Simulation summary

When Ga2MnV (P4/mmm) is calculated with DFT-r2SCAN, the average Bader charge of V is 0.77 e, the average Bader charge of Mn is 0.22 e and the average Bader charge of Ga is -0.49 e. When Cu3NaO12V4 (Im-3) is calculated with DFT-r2SCAN, the average Bader charge of Na is 0.89 e, the average Bader charge of Cu is 1.16 e, the average Bader charge of V is 2.26 e and the average Bader charge of O is -1.12 e.